Computed values

formula; theory; remark; adsorption zero-point energy difference, adsorbed minus free state [eV]; sum of net atomic Bader charges over the adsorbate [e]; ΔΦ_ads at an area of 1.07 nm² per adsorbate [eV]; ω_max of the adsorbate (harmonic) [cm-1]
Si-terminated HfSi(210) (lattice constants b < c < a) with adsorbed SiBr2I2; rev-vdW-DF2; "an adsorbate has partly split; some starts fell apart, so it may be short-lived"; -0.03; -1.50; 0.42; 257